When Mg3Cu2In (P4/mmm) (-1.5% biaxial strain in the (001) plane) is calculated with HSE06, the electronic DOS in a window of about ±0.2 eV centered on the Fermi energy is 0.287 states/eV per atom.
We ran HSE03 on BaRuRhP2 (I-4m2, No. 119) and found that its electronic DOS in a window of about ±0.2 eV centered on the Fermi energy is 0.292 states/eV per atom.
We ran HSE06 on Y2TeS (P6_3/mmc, No. 194) and found that its electronic DOS in a window of about ±0.2 eV centered on the Fermi energy is 0.207 states/eV per atom, its Hill shear modulus is 47.03 GPa, its Hill-averaged Young's modulus is 118.2 GPa, its C11 is 123.2 GPa, its C12 is 48.71 GPa and its C13 is 62.02 GPa.
When Nb6WAl (Cmmm, No. 65) is calculated with PBEsol, the electronic DOS in a window of about ±0.2 eV centered on the Fermi energy is 0.771 states/eV per atom, the Hill shear modulus is 65.93 GPa, the Hill-averaged Young's modulus is 177.2 GPa, the Poisson's ratio νH in the Hill approximation is 0.344, the longitudinal acoustic velocity (polycrystalline average) is 5.438 km/s and the polycrystalline shear wave velocity is 2.651 km/s.
We ran HSE06 on Lu2Pt2Al (Immm) (on the lattice of Lu2Ni2Al) and found that its electronic DOS in a window of about ±0.2 eV centered on the Fermi energy is 0.400 states/eV per atom.
We ran vdW-DF-cx on WTiSiGe (Pmm2, No. 25) and found that its electronic DOS in a window of about ±0.2 eV centered on the Fermi energy is 0.411 states/eV per atom.
When Zr3SnH (Pm-3m, No. 221) (on the lattice of Ti3SnH) is calculated with LDA, the electronic DOS in a window of about ±0.2 eV centered on the Fermi energy is 0.886 states/eV per atom.
We ran PBEsol on SrLa2Hg3 (P4/mmm, No. 123) (+1.5% shear strain between [100] and [001]) and found that its electronic DOS in a window of about ±0.2 eV centered on the Fermi energy is 0.999 states/eV per atom, its strain energy per atom is 0.512 meV per atom and its shear stress τ is 0.375 GPa.